Computed values

Compound; System; Functional; Remark; Enthalpy at 298 K relative to the separated reactants [kJ/mol]
reactant complex of the gas-phase reaction MoH2Cp2 + HOSiH2OSiH2OH → MoH(OSiH2OSiH2OH)Cp2 + H2; "singlet; path: direct proton transfer from the second OH; second reactant: a molecular model of a pair of neighbouring silanols; surface modeled: silica"; PBE0-D3(BJ)//ωB97X-D3(BJ); not checked against measurements; -61.8
product complex of the gas-phase protolysis RhCp(CO)2 + HBr → RhBr(CO)2 + CpH; total electron spin 0; ωB97M-V//ωB97X-D3(BJ); not checked against measurements; -38.5
exit-channel complex of the gas-phase ZrCl4 + In(CH3)3 → Zr(CH3)Cl3 + In(CH3)2Cl ligand exchange; total electron spin 0; r²SCAN-D4//ωB97X-D3(BJ); not checked against measurements; -70.7
product complex of the gas-phase protolysis Ta((CH3)3CN)(N(CH3)2)3 + HCOOH → Ta((CH3)3CN)(N(CH3)2)2(HCOO) + HN(CH3)2; total electron spin 0; PBE0-D3(BJ)//ωB97X-D3(BJ); not checked against measurements; -149.0